Experiment gives Ca3N2 (α, anti-bixbyite, Ia-3) a band gap of 1.55 eV. r2SCAN meta-GGA gives Ca<sub>3</sub>N<sub>2</sub> (#12) a computed electronic band gap of 1.92 eV.
HSE06 hybrid DFT predicts that ordered Mg<sub>0.5</sub>Zn<sub>0.5</sub>La(110) (#123) (5.3 Å thick film) has a computed electronic band gap of 0.00 eV.